Crystal & Space group & System & Functional & Remark & Result \\
\hline
LaPdAl4Ge2 & R-3m & - & optPBE-vdW & - & N(E) within ~0.2 eV of EF 0.240 states/eV per atom \\
TiMoCu2Ge4 & P4mm & - & PBEsol & doubtful & intrinsic resistivity at 300 K 92.1 uOhm cm \\
Mo5NbRh2 & P-4m2 & - & LDA & - & N(E) within ~0.2 eV of EF 1.281 states/eV per atom \\
Ba3MgAg2 & P4/mmm & - & HSE06 & - & N(E) within ~0.2 eV of EF 0.903 states/eV per atom; modulus of rigidity (Hill average) 11.99 GPa; Hill-averaged Young's modulus 29.69 GPa; single-crystal elastic constant C11 34.31 GPa; single-crystal elastic constant C12 10.84 GPa; single-crystal elastic constant C13 11.54 GPa \\
Zr3TaN & Pm-3m & - & r²SCAN & - & theoretical band-gap energy 0.00 eV \\
Ni3Ge & P63/mmc & +1.2% uniaxial strain along [1-100] & PET-OMat-S (machine-learned potential) & - & cell volume per atom 11.4 A^3/atom \\
IrBiS & Pca21 & - & PBEsol & doubtful & direction-averaged optical dielectric constant 22.85; mean κ_lat (T = 300 K) 16.72 W/mK; directionally averaged lattice thermal conductivity at 300 K without isotope scattering 16.88 W/mK; polarization-averaged long-wavelength refractive index 4.780 \\
W3Se4Te2 & P-3m1 & - & r2SCAN+rVV10 & - & density 9.246 g/cc; average nearest-neighbor distance 2.586 Å; a-axis length 3.370 Å; lattice parameter c 20.50 Å; mean W-site bond distance (CN = 6) 2.609 Å \\